DFT results

Within r²SCAN+rVV10, one Mn atom on a free-standing 1H-WS2 sheet with an O impurity on one S site of the upper surface (at the transition state for passing through) is found to have a shortest Mn-S distance of 2.37 Å and a deformation energy of the sheet of 4.75 eV.